Simulation summary

WIr [P4/mmm], (100) surface | r²SCAN | surface energy: 3.46 J/m2
YZrAsS [P4/nmm], (001) slab | r²SCAN | surface energy: 0.59 J/m2
intermetallic Zr$_5$AgIn$_2$ [I4/mcm], (111) slab | r²SCAN | surface energy: 1.60 J/m2
Pt4InSn3 [P63/mmc], (30-31) surface | r²SCAN | surface energy: 1.24 J/m2
calcium hafnium oxide CaHf$_7$O$_{15}$ [P1], (10$\bar{1}$) slab | r²SCAN | surface energy: 0.90 J/m2
intermetallic K$_3$Pd$_8$Hg [R3m], (0001) slab, another cut | r²SCAN+rVV10 | surface energy: 0.92 J/m2
rubidium lanthanum indium telluride RbLa$_4$InTe$_4$ [P2/m], (001) slab | r²SCAN+rVV10 | surface energy: 0.47 J/m2
Ag$_3$Ge$_2$Si$_3$P$_6$ [I$\bar{4}$3m], (321) slab | r²SCAN (remark: may be polar) | surface energy: 1.07 J/m2
cobalt manganese tin fluoride CoMnSnF$_6$ [R3], (0001) slab | r²SCAN (remark: may be polar) | surface energy: 0.42 J/m2
intermetallic Fe$_2$VGa [Fm$\bar{3}$m], (110) slab | r²SCAN+rVV10 | surface energy: 2.49 J/m2
cesium lead mercury bromide Cs$_8$Pb$_7$HgBr$_{24}$ [P$\bar{1}$], (1$\bar{1}$0) slab | r²SCAN+rVV10 | surface energy: 0.23 J/m2
scheelite-type YVO4 [I41/a], (112) surface | r²SCAN | surface energy: 1.03 J/m2
Zr3SiO8 [I-42m], (100) surface | r²SCAN | surface energy: 1.50 J/m2
RbCdBrCl$_2$ [P4/mbm], (001) slab | r²SCAN+rVV10 | surface energy: 0.30 J/m2
iron nickel gallium germanide FeNi$_{24}$Ga$_4$Ge$_3$ [Pm$\bar{3}$m], (100) slab | r²SCAN | surface energy: 2.21 J/m2
Zn$_2$GeTe$_4$ [P$\bar{3}$m1], (10$\bar{1}$1) slab | r²SCAN+rVV10 (remark: perhaps lowered by a distortion) | surface energy: 0.17 J/m2